At the AM05 level, YPb3 (Pm-3m, #221) shows a DOS near E_F (about ±0.2 eV) of 0.594 states/eV per atom and an average Fermi velocity of 6.454 10⁵ m/s.